Calculated properties

## CsHgBeF6 [C2, monoclinic]
r2SCAN meta-GGA results
electron band mass: 27.00 mₑ

## CoNi2Pt6 [P-1, triclinic]
r2SCAN meta-GGA results
magnetic moment on the cobalt atom: 2.26 Bohr magnetons
magnetic moment on the nickel atom: 1.01 Bohr magnetons

## Mg5Ag4Sn [P4/mmm, tetragonal]
r2SCAN meta-GGA results
shortest Mg–Ag distance: 2.86 angstrom
shortest Mg–Sn distance: 3.16 angstrom

## LaCu2InO4 [P-3m1, trigonal]
r2SCAN+SOC results
SOC-induced valence-band spin splitting: 0.00 meV
VB spin-splitting coefficient α: 0.00 eV Å
spin splitting of the conduction band: 0.00 meV
CB spin-splitting coefficient α: 0.00 eV Å

## Ti2Ru3Ga [P4/mmm, tetragonal]
r2SCAN meta-GGA results
lightness (L*): 79
CIELAB a*: -1
b*: -3
CIELAB chroma: 3

## MgZn5Ga8 [I-4, tetragonal]
r2SCAN meta-GGA results
ρλ product along the least favorable axis: 34.7 ×10⁻¹⁶ Ω m²

## C7H15NO4 [P21]
r2SCAN+rVV10 results
bulk modulus B_0: 20 GPa

## Sc2FePt [P4/mmm, tetragonal]
r2SCAN meta-GGA results
E_form: -0.65 eV per atom